DFT results

Formula; System; Theory; Remark; Stable charge with the Fermi level at the VBM of amorphous In3GaZn2O8 [e]; Stable charge with the Fermi level at the CBM of amorphous In3GaZn2O8 [e]
V_O with added H near the a-HfO2/a-In3GaZn2O8 interface; 2.9 Å into the amorphous In3GaZn2O8 from interface 1; TASK; "one site in one model; shallow levels aren't counted; the passivant doesn't stay bonded at the defect; includes a wider rearrangement of the stack; its depth differs with its charge"; 3; 1
near-interface Al_In in an a-Al2O3/a-In3GaZn2O8 stack; 0.1 Å into the amorphous Al2O3 from interface 1; HISS; "one site in one model; shallow levels aren't counted"; 2; 0.00